Simulation summary

Compound, Case, Functional, Remark, Energy of mixing from CaCdBr4 and SrCdBr4 as such sheets [meV/atom]
Sr₃CaCd₄Br₁₆, sheet, PBE, -, 0.655
SrCaCd2Br8, sheet, HSE06, doubtful: it includes the strain energy of another functional's geometry, 0.885